Simulation summary

According to r2SCAN+rVV10//rev-vdW-DF2, the reaction Al(iPr-amd)(C2H5)* → Al(C2H5)* + iPr-amd* on Al/Cu-terminated θ-CuAl2(101) (iPr-amd: N,N'-diisopropylacetamidinate) (remark: the same calculation in rev-vdW-DF2 missed its lab check; a much lower path may exist; DFT didn't follow the whole path) has an intrinsic activation energy of the surface step, from the adsorbed reactant of 1.45 eV.
According to rev-vdW-DF2, interstitial nitrogen under the surface of ferromagnetic cobalt(0001) (weakest-bound N at 10.5 atoms/nm² (5/cell), most stable subsurface site at depth ≤ 2.15 Å, others still adsorbed) (remark: metastable, as a structure with another adatom moved lies lower) has a height of the nitrogen atom over the uppermost atoms of the pristine surface of -0.82 angstrom, a r(N–nearest Co) of 1.82 angstrom, a nearest-neighbor N–N distance between this atom and the rest of the layer of 2.74 angstrom, a Bader net atomic charge Q(N) of -1.06 e and a change in slab magnetic moment Δμ of -10.8 μ_B.